Q: What does rev-vdW-DF2 give for Zr2SnSe6 (C2/m)?
A: The E_f is -0.98 eV atom⁻¹.

Q: What does HSE give for intermetallic TiNiCuAl (P-3m1, #164)?
A: The E_f is -0.41 eV atom⁻¹.

Task: estimate the r²SCAN result for ordered Cd0.25Mg0.75S0.75Se0.25 (Pmm2, #25).
Answer: E_f -1.39 eV atom⁻¹

Q: What does MACE-MPA-0 (machine-learned potential) give for GaBN2 (P3m1, #156)?
A: The E_f is -0.43 eV atom⁻¹.